Calculated properties

| crystal | case | theory | remark | net GPC (Pt, 200 °C) [atoms/nm²] |
|---|---|---|---|---|
| thermal ALD of Pt on Pt(111) from Pt(CH3)2(CO)2, then (CH3)3CNH2 | doses: 10 Pa for 2 s then 100 Pa for 10 s, with 5 s purges | a mean-field microkinetic model on r2SCAN+rVV10//rev-vdW-DF2 (worse than guessing on published processes) | this model missed its lab check; the model has no sink for the precursor's carbon, so any that stays limits growth; self-limited growth, with solid C favoured | 14 |